DFT results

Task: estimate the AMSET without the carriers' screening of phonons (r²SCAN's bands fitted to HSE06's, with spin-orbit coupling) result for CuZn<sub>2</sub>Au<sub>3</sub>Si<sub>2</sub>Te<sub>8</sub> (No. 3).
Answer: Fröhlich scattering fraction for holes in the impurity-free crystal at 600 K 87 %, AMSET p-type PF_best/PF_worst at 600 K and the optimal doping for the best axis 1.6, maximum p-type power factor along the best axis at 600 K from AMSET 3.5 μW/(cm K²), AMSET electrical conductivity at 600 K for a hole concentration of 10¹⁹ cm⁻³ 3 S/cm and μ<sub>p</sub> from AMSET at 600 K and 10¹⁹ holes/cm³ 2 cm2/V·s

Q: What does r2SCAN give for trisodium arsenide (Na<sub>3</sub>As) (No. 194)?
A: The magnetic moment per atom is 0.00 μB/atom.

Q: What does r2SCAN give for LiMn3Ge2Te6 (R-3m)?
A: The volume is 25.1 Å^3/atom.

Q: What does HSE06 give for LaZnAlP<sub>2</sub>O (No. 160)?
A: The E<sub>form</sub> is -1.60 eV atom⁻¹.

Q: What does r2SCAN give for Li<sub>3</sub>MgB<sub>6</sub>C<sub>6</sub> (No. 162)?
A: The mass density is 2.18 g/cm^3, the decomposition energy (negative if stable) is 62 meV/atom, the cohesive energy per atom is 5.85 eV atom⁻¹ and the density of states at the Fermi level is 0.21 per eV per atom.

Q: What does r2SCAN give for Cu<sub>2</sub>CdSiP<sub>4</sub> (No. 7)?
A: The mass density is 4.81 g/cm^3 and the cohesive energy per atom is 3.45 eV atom⁻¹.

Q: What does HSE06 give for SrZnSn<sub>2</sub>O<sub>6</sub> (No. 146)?
A: The volume is 12.9 Å^3/atom.

Task: estimate the HSE06 result for Ag<sub>5</sub>Mn<sub>4</sub>Ga<sub>5</sub>CrTe<sub>15</sub> (No. 8).
Answer: decomposition energy (negative if stable) 34 meV/atom

Task: estimate the Meep, on r²SCAN with the gap of HSE06 result for GeSeS (No. 5).
Answer: WGP extinction ratio at 193 nm 30.8 dB and wire-grid transmittance T at λ = 193 nm 28 %

Task: estimate the Boltzmann equation in PET-MAD, on a structure that the potential relaxed and DFT didn't result for Tl2Ag4La4Te9 (C2/m) (temperature: 300).
Answer: mean lattice thermal conductivity κ<sub>L</sub> at room temperature (BTE, machine learning potential) 0.35 W m-1 K-1, largest principal value of the lattice thermal conductivity tensor at room temperature (machine learning interatomic potential, phonon BTE) 0.50 W m-1 K-1, lattice thermal conductivity along the least conductive direction at room temperature (BTE, machine-learned potential) 0.27 W m-1 K-1, ratio of maximum to minimum directional lattice thermal conductivity at room temperature from the Boltzmann transport equation with a machine learning interatomic potential 1.84, average isotopically pure lattice thermal conductivity at room temperature (BTE, machine-learning potential) 0.35 W m-1 K-1 and mode-averaged relative phonon linewidth ⟨Γ/ω⟩ (MLFF + BTE, 300 K) 5.40 %

Task: estimate the vdW-DF3-opt2 result for Ti2Nb2C3Cl2 (R-3m).
Answer: computed band-gap energy 0.00 eV

Task: estimate the HSE06 with independent particles, at 589 nm result for ScGaO<sub>3</sub> (No. 185) (wavelength: 589).
Answer: HSE06 refractive index at 589 nm (for photon energies below the direct gap) 1.94 and birefringence Δn at 589 nm from the HSE06 band structure (for a photon energy below the direct gap) 0.018